## Co diffusion along the Σ5 (210)[001] symmetric tilt grain boundary in fcc Rh
DFT (PBEsol) results
remark: the same calculation in r2SCAN missed its lab check
segregation energy referenced to the solute's lowest-energy site in bulk Rh (negative values favor segregation): -0.27 eV